Formula & Symmetry & Case & Theory & Remark & Result \\
\hline
Ga3 In1 S1 Se3 & Pm, monoclinic & freestanding sheet, 2 ML & LDA & - & mean electron mass 0.16 electron masses \\
Al1 Pd4 & P213, cubic & - & PET-MAD-S 1.6 (machine-learned potential) & - & volume 14.7 Å³ per atom \\
LaTaO4 & Cmc21 & (110) surface, 11.4 Å film & PBEsol & - & ionization potential 5.76 eV \\
Mo5 W7 & Cmmm, orthorhombic & neutral W-on-Mo antisite defect (site 2 of 3), Mo-rich case, periodic cell with 24 atoms & r2SCAN+SOC & doubtful: it includes the strain energy of another functional's geometry & defect formation energy -0.02 eV \\
Au1 Pd1 S4 V2 & P-3m1, trigonal & In-on-vanadium substitution, 1 in every 8 substituted & PBEsol & - & substitution energy 5.14 eV \\
As2 Co1 Ru1 Sr1 & I-4m2, tetragonal & - & AM05 & - & density of states within about 0.4 eV of the Fermi level 0.479 states/eV per atom \\
CsCl-type TiRu & - & Be-on-Ru substitution, 1 in every 16 substituted & vdW-DF3-opt1 & doubtful: it includes the strain energy of another functional's geometry & substitution energy 1.53 eV \\
CmPd3 & Pm-3m, cubic & - & r2SCAN & not the ground state & density of states within about 0.2 eV of the Fermi level 0.344 states/eV per atom; mean Fermi velocity 5.749 10⁵ m/s; spin polarisation near the Fermi level 1.39 %; largest spin moment on one atom 6.538 μB \\
Co1 Cu1 Ni2 Pt4 & P4mm, tetragonal & Pd-on-Ni substitution (site 2 of 2), with 25% palladium & PBEsol & - & density of states within about 0.4 eV of the Fermi level 1.225 states/eV per atom; spin polarisation near the Fermi level -32.42 %; net spin moment of the cell 8.442 μB; largest spin moment on one atom 1.954 μB \\
Ag2 S3(100) surface & Fdd2, orthorhombic & slab thickness = 15.0 Å & HISS & - & computed smallest direct gap 2.263 eV \\
Fe3 Hf4 Mn1 & P4/mmm, tetragonal & - & LDA & - & density of states within about 0.2 eV of the Fermi level 0.600 states/eV per atom; spin polarisation near the Fermi level -16.49 %; largest spin moment on one atom 0.262 μB \\
orthorhombic Cu2GeSe3 & - & P-on-Cu substitution, 1 in every 10 substituted & vdW-DF-C09 & doubtful: it includes the strain energy of another functional's geometry & substitution energy 1.92 eV \\
In3Ga3Al2P8 & Pm & Si substituting for Ga (site 1 of 3), 1 in 6 & HSE06 & - & computed widest gap near the Fermi level 1.283 eV; computed gap between filled and empty levels 0.000 eV \\
Cu1 O4 Se1 & C2/c, monoclinic & Te-on-Se substitution, 1 in every 6 substituted & PBEsol & - & computed widest gap near the Fermi level 0.606 eV; computed gap between filled and empty levels 0.606 eV \\
YRhZn & P31m & neutral Y-on-Zn antisite, 27-atom cell & PBEsol & - & density of states within about 0.4 eV of the Fermi level 0.542 states/eV per atom \\
Ni8P & I4/mmm & Co substituting for Ni (next to 11 Ni and 1 P), 1 in 24 & r2SCAN & - & lattice constant a 7.323 Å; lattice constant c 3.501 Å; mean distance from the doped site to its 12 nearest neighbours 2.455 Å; change in volume per atom 0.160 % \\